Simulation summary

Within r²SCAN, Rb<sub>2</sub>BaH<sub>4</sub> (space group I-42d, No. 122) is found to have a formation energy from the elements of -0.39 eV atom⁻¹.